We ran DFT-r2SCAN on rock-salt yttrium monobismuthide (Fm-3m) and found that its density ρ is 7.83 g cm⁻³, its ΔE vs. competing phases is -282 meV per atom, its crystal binding energy relative to isolated atoms is 4.33 eV atom⁻¹ and its total density of states (TDOS) at E_F is 0.11 per eV per atom.
When the strontium iron arsenide SrFe4As12 (Im-3) is calculated with DFT-r2SCAN, the density ρ is 6.92 g cm⁻³, the ΔE vs. competing phases is 7 meV per atom, the crystal binding energy relative to isolated atoms is 3.49 eV atom⁻¹ and the total density of states (TDOS) at E_F is 0.10 per eV per atom.
When Nd5AsTe4 (R-3m) is calculated with r2SCAN+rVV10, the density ρ is 7.06 g cm⁻³, the ΔE vs. competing phases is 16 meV per atom and the total density of states (TDOS) at E_F is 0.51 per eV per atom.
When Hf2ZrSi2 (P4/mbm) is calculated with DFT-r2SCAN, the density ρ is 9.21 g cm⁻³, the ΔE vs. competing phases is 23 meV per atom, the crystal binding energy relative to isolated atoms is 6.40 eV atom⁻¹ and the total density of states (TDOS) at E_F is 0.68 per eV per atom.
We ran DFT-r2SCAN on Li3Pd2Ga3 intermetallic (R3m) and found that its density ρ is 6.55 g cm⁻³, its ΔE vs. competing phases is 7 meV per atom, its crystal binding energy relative to isolated atoms is 3.25 eV atom⁻¹ and its total density of states (TDOS) at E_F is 0.30 per eV per atom.
When Ca2Zn2Si3 (Cmcm) is calculated with DFT-r2SCAN, the density ρ is 3.67 g cm⁻³, the ΔE vs. competing phases is 56 meV per atom, the crystal binding energy relative to isolated atoms is 3.42 eV atom⁻¹ and the total density of states (TDOS) at E_F is 0.20 per eV per atom.
We ran r2SCAN+U on the lutetium copper oxide Lu2CuO4 (I4/mmm) and found that its density ρ is 9.65 g cm⁻³ and its ΔE vs. competing phases is 84 meV per atom.
We ran DFT-r2SCAN on the cesium magnesium scandium sulfide CsMgScS3 (Cmcm) and found that its density ρ is 3.12 g cm⁻³, its ΔE vs. competing phases is 34 meV per atom and its crystal binding energy relative to isolated atoms is 4.40 eV atom⁻¹.
We ran DFT-r2SCAN on Ca4Pd3 intermetallic (C2/c) (no spin) and found that its density ρ is 4.46 g cm⁻³, its crystal binding energy relative to isolated atoms is 3.58 eV atom⁻¹ and its total density of states (TDOS) at E_F is 0.457 per eV per atom.
We ran r2SCAN+D4 on SbF3 (Ama2) and found that its density ρ is 4.66 g cm⁻³ and its ΔE vs. competing phases is -80 meV per atom. Measurements on SbF3 (Ama2) find a density of 4.43 g/cm³ (calculated from X-ray cell).
We ran r2SCAN+rVV10 on the sodium magnesium oxide Na6MgO4 (P63mc) and found that its density ρ is 2.64 g cm⁻³, its ΔE vs. competing phases is 15 meV per atom and its crystal binding energy relative to isolated atoms is 3.49 eV atom⁻¹.
We ran DFT-r2SCAN on PdAsS (P213) and found that its density ρ is 6.59 g cm⁻³, its ΔE vs. competing phases is -50 meV per atom, its crystal binding energy relative to isolated atoms is 3.72 eV atom⁻¹ and its total density of states (TDOS) at E_F is 0.48 per eV per atom.
We ran r2SCAN+U on the barium thulium nickel oxide BaTm2NiO5 (Immm) and found that its density ρ is 8.58 g cm⁻³ and its ΔE vs. competing phases is 17 meV per atom.
When Sr2Pt2In intermetallic (C2/c) is calculated with DFT-r2SCAN, the density ρ is 8.97 g cm⁻³, the ΔE vs. competing phases is -29 meV per atom, the crystal binding energy relative to isolated atoms is 4.38 eV atom⁻¹ and the total density of states (TDOS) at E_F is 0.35 per eV per atom.
When CaRuO4 (P-1) is calculated with DFT-r2SCAN, the density ρ is 4.09 g cm⁻³, the ΔE vs. competing phases is 21 meV per atom and the crystal binding energy relative to isolated atoms is 5.09 eV atom⁻¹.
We ran DFT-r2SCAN on AgGaGeS4 (I-4) and found that its density ρ is 3.95 g cm⁻³, its ΔE vs. competing phases is 0 meV per atom and its crystal binding energy relative to isolated atoms is 3.59 eV atom⁻¹. As measured, AgGaGeS4 (orthorhombic, Fdd2) has a density of 3.9726 g/cm³ (X-ray density).
When the lithium lutetium oxide Li4Lu2O5 (Cmmm) is calculated with DFT-r2SCAN, the density ρ is 5.94 g cm⁻³, the ΔE vs. competing phases is 57 meV per atom and the crystal binding energy relative to isolated atoms is 5.45 eV atom⁻¹.
When L21 SnTiFe2 is calculated with DFT-r2SCAN, the density ρ is 8.01 g cm⁻³, the ΔE vs. competing phases is 69 meV per atom, the crystal binding energy relative to isolated atoms is 4.43 eV atom⁻¹ and the total density of states (TDOS) at E_F is 0.55 per eV per atom.
When the cobalt beryllium boride Co3Be2B (Cmmm) is calculated with DFT-r2SCAN, the density ρ is 7.06 g cm⁻³, the ΔE vs. competing phases is 33 meV per atom, the crystal binding energy relative to isolated atoms is 4.88 eV atom⁻¹ and the total density of states (TDOS) at E_F is 0.49 per eV per atom.
When SiAsS (P-1) is calculated with r2SCAN+rVV10, the density ρ is 3.22 g cm⁻³, the ΔE vs. competing phases is 67 meV per atom and the crystal binding energy relative to isolated atoms is 4.00 eV atom⁻¹.
When Ba2AgScO4 (P4/mmm) is calculated with DFT-r2SCAN, the density ρ is 5.71 g cm⁻³, the ΔE vs. competing phases is -12 meV per atom and the crystal binding energy relative to isolated atoms is 5.49 eV atom⁻¹.
When Ge5Se6 (C2/m) is calculated with r2SCAN+rVV10, the density ρ is 5.67 g cm⁻³, the ΔE vs. competing phases is 88 meV per atom, the crystal binding energy relative to isolated atoms is 3.49 eV atom⁻¹ and the total density of states (TDOS) at E_F is 0.36 per eV per atom.
We ran r2SCAN+rVV10 on the calcium cerium vanadium oxide CaCeV2O8 (I-4m2) and found that its density ρ is 4.18 g cm⁻³, its ΔE vs. competing phases is -40 meV per atom and its crystal binding energy relative to isolated atoms is 6.39 eV atom⁻¹.
We ran r2SCAN+rVV10 on the magnesium cadmium zinc sulfide Mg2CdZnS4 (I-42m) and found that its density ρ is 3.32 g cm⁻³, its ΔE vs. competing phases is 35 meV per atom and its crystal binding energy relative to isolated atoms is 3.61 eV atom⁻¹.
When Ni3Cu4 intermetallic (I4/mmm) is calculated with DFT-r2SCAN, the density ρ is 9.29 g cm⁻³, the ΔE vs. competing phases is 33 meV per atom, the crystal binding energy relative to isolated atoms is 4.19 eV atom⁻¹ and the total density of states (TDOS) at E_F is 0.65 per eV per atom.
When the copper cadmium aluminum telluride CuCdAlTe3 (I-42d) is calculated with r2SCAN+rVV10, the density ρ is 5.52 g cm⁻³, the ΔE vs. competing phases is 13 meV per atom and the crystal binding energy relative to isolated atoms is 3.21 eV atom⁻¹.
We ran r2SCAN+rVV10 on Ta2VSe6 (C2/m) and found that its density ρ is 7.14 g cm⁻³, its ΔE vs. competing phases is -9 meV per atom, its crystal binding energy relative to isolated atoms is 5.14 eV atom⁻¹ and its total density of states (TDOS) at E_F is 0.21 per eV per atom.
When NbMo intermetallic (Cmmm) is calculated with DFT-r2SCAN, the density ρ is 9.41 g cm⁻³, the ΔE vs. competing phases is 49 meV per atom, the crystal binding energy relative to isolated atoms is 6.11 eV atom⁻¹ and the total density of states (TDOS) at E_F is 0.59 per eV per atom.
When the bismuth aluminum sulfide Bi3AlS6 (P21/m) is calculated with r2SCAN+rVV10, the density ρ is 5.78 g cm⁻³, the ΔE vs. competing phases is 33 meV per atom and the crystal binding energy relative to isolated atoms is 3.59 eV atom⁻¹.
When the silver magnesium indium selenide AgMg2InSe4 (Cm) is calculated with r2SCAN+rVV10, the density ρ is 4.56 g cm⁻³, the ΔE vs. competing phases is 36 meV per atom and the crystal binding energy relative to isolated atoms is 3.48 eV atom⁻¹.
We ran DFT-r2SCAN on CsAsCl4 (Pbcm) and found that its density ρ is 2.85 g cm⁻³, its ΔE vs. competing phases is 36 meV per atom and its crystal binding energy relative to isolated atoms is 2.78 eV atom⁻¹.
We ran r2SCAN+rVV10 on rosiaite-type calcium metaantimonate and found that its density ρ is 5.30 g cm⁻³, its ΔE vs. competing phases is -66 meV per atom and its crystal binding energy relative to isolated atoms is 4.90 eV atom⁻¹.